Crystal  System  Method  Remark  Peak electron-impact TICS [Å²]  Peak position of the electron-impact ionization cross section [eV]
gaseous Be(OH)  name: hydroxoberyllium  binary-encounter-Bethe (BEB) theory on Hartree-Fock orbitals with an ωB97M-V threshold  not checked against measurements  3.82  70
gaseous IrO2F2  name: difluorodioxoiridium  binary-encounter-Bethe (BEB) theory on Hartree-Fock orbitals with an ωB97M-V threshold  not checked against measurements; its ionization threshold is unsure; Hartree-Fock's electronic state may differ from DFT's  8.12  112
gaseous RhCl  name: rhodium monochloride  binary-encounter-Bethe (BEB) theory on Hartree-Fock orbitals with an ωB97M-V threshold  not checked against measurements; Hartree-Fock's electronic state may differ from DFT's  9.35  71
gaseous Ga(EtCp)  name: (ethylcyclopentadienyl)gallium  binary-encounter-Bethe (BEB) theory on Hartree-Fock orbitals with an ωB97M-V threshold  not checked against measurements  19.3  72
gaseous GaH2(NiPr2)  name: (diisopropylamido)dihydridogallium  binary-encounter-Bethe (BEB) theory on Hartree-Fock orbitals with an ωB97M-V threshold  not checked against measurements  21.6  76
gaseous MoFCl4  name: tetrachlorofluoromolybdenum  binary-encounter-Bethe (BEB) theory on Hartree-Fock orbitals with an ωB97M-V threshold  not checked against measurements; its ionization threshold is unsure; Hartree-Fock's electronic state may differ from DFT's  16.3  78
gaseous TaCl4(NC4H8)  name: tetrachloro(pyrrolidino)tantalum  binary-encounter-Bethe (BEB) theory on Hartree-Fock orbitals with an ωB97M-V threshold  not checked against measurements; Hartree-Fock's electronic state may differ from DFT's  26.8  75
gaseous Al(OSiH3)  name: (siloxo)aluminium  binary-encounter-Bethe (BEB) theory on Hartree-Fock orbitals with an ωB97M-V threshold  not checked against measurements  8.48  64